[r²SCAN] ordered InP₀.₆Sb₀.₄ (space group No. 8), neutral Vac(P) (site 3 of 3), 30-atom cell: average outward displacement of the defect's nearest neighbors = -0.181 Å, displacement d_max of the most displaced host atom = 0.517 Å
[GGA-PBE] indium gallium aluminum nitride (In₂GaAl₃N₆) (space group No. 156), neutral Vac(N) (site 6 of 6), 36-atom cell: average outward displacement of the defect's nearest neighbors = -0.081 Å, displacement d_max of the most displaced host atom = 0.167 Å
[PBE+D3(BJ)] TiSnS₃Se (space group No. 156), neutral Vac(S) (site 2 of 3), under +1.6% of biaxial strain in the (0001) plane, 24-atom cell: average outward displacement of the defect's nearest neighbors = 0.303 Å, displacement d_max of the most displaced host atom = 0.306 Å
[rev-vdW-DF2] WMoS₂Se₂ (space group No. 156), neutral Vac(Mo), 24-atom cell: average outward displacement of the defect's nearest neighbors = -0.034 Å, displacement d_max of the most displaced host atom = 0.114 Å
[PBE+D3(BJ)] NbMo3S7Se (space group P3m1), neutral S vacancy (site 3 of 7), 36-atom cell: average outward displacement of the defect's nearest neighbors = 0.012 Å, displacement d_max of the most displaced host atom = 0.083 Å
[GGA-PBE] TaSi₃C₄ (space group No. 156), neutral Ta(Si) (site 1 of 3), 32-atom cell: average outward displacement of the defect's nearest neighbors = 0.113 Å, displacement d_max of the most displaced host atom = 0.122 Å
[GGA-PBEsol] hafnium titanium nitride (HfTiN) (space group No. 65), neutral Vac(Ti), 24-atom cell: average outward displacement of the defect's nearest neighbors = 0.029 Å, displacement d_max of the most displaced host atom = 0.130 Å
[GGA-PBEsol] Pb2SnTiO6 (space group P4mm), neutral Pb-on-Sn antisite, 40-atom cell: average outward displacement of the defect's nearest neighbors = 0.064 Å, displacement d_max of the most displaced host atom = 0.099 Å
[GGA-PBEsol] Ge2Si (space group P3m1), neutral Ge vacancy (site 7 of 8), 48-atom cell: average outward displacement of the defect's nearest neighbors = -0.352 Å, displacement d_max of the most displaced host atom = 0.409 Å
[PBE+D3(BJ)] Sb₆Se₄Te₅ (space group No. 1), neutral Te(Se) (site 2 of 4), 30-atom cell: average outward displacement of the defect's nearest neighbors = 0.093 Å, displacement d_max of the most displaced host atom = 0.136 Å
[GGA-PBEsol] Cu2InAlO4 (space group P-3m1), neutral Al-on-Cu antisite, 32-atom cell: average outward displacement of the defect's nearest neighbors = -0.070 Å, displacement d_max of the most displaced host atom = 0.166 Å
[GGA-PBE] ordered Cd₀.₅Mg₀.₅O (space group No. 156), neutral Vac(Cd), 36-atom cell: average outward displacement of the defect's nearest neighbors = 0.098 Å, displacement d_max of the most displaced host atom = 0.236 Å
[GGA-PBEsol] indium gallium aluminum nitride (In₂GaAlN₄) (space group No. 82), neutral In(Ga), 32-atom cell: average outward displacement of the defect's nearest neighbors = 0.159 Å, displacement d_max of the most displaced host atom = 0.162 Å
[GGA-PBEsol] Pt3In7 (space group Im-3m), neutral Pt-on-In antisite (7-fold site), 40-atom cell: average outward displacement of the defect's nearest neighbors = -0.078 Å, displacement d_max of the most displaced host atom = 0.223 Å
[GGA-PBE] scandium bismuth iron oxide (ScBiFe₂O₆) (space group No. 146), neutral Bi(Sc), 40-atom cell: average outward displacement of the defect's nearest neighbors = 0.146 Å, displacement d_max of the most displaced host atom = 0.284 Å
[GGA-PBE] ordered Ge₀.₅Si₂.₅N₄ (space group No. 166), neutral Ge(Si) (6-fold site), 28-atom cell: average outward displacement of the defect's nearest neighbors = 0.061 Å, displacement d_max of the most displaced host atom = 0.067 Å